Computed values

| crystal | method | remark | harmonic free energy of adsorption at 10 Pa (200 °C) [eV] | harmonic free energy of adsorption at 10 Pa (300 °C) [eV] | harmonic free energy of adsorption at 10 Pa (400 °C) [eV] |
|---|---|---|---|---|---|
| Al(CH3)ClF adsorbed on Al/Ru-terminated RuAl(110) | r2SCAN+rVV10//rev-vdW-DF2 | the same calculation in rev-vdW-DF2 missed its lab check on binding energies; the slab's lower magnetic state isn't used | -0.86 | -0.59 | -0.33 |